Simulation summary

ordered In0.8Ga0.2P0.2As0.8 [R3m]
functional: EV93
remark: doubtful: the gap is so narrow that the bands may be inverted
mean electron mass: 0.03 electron masses

SnZr3STe7 [P3m1], -1.2% biaxial strain in the (0001) plane
functional: HSE06
computed band gap: 0.00 eV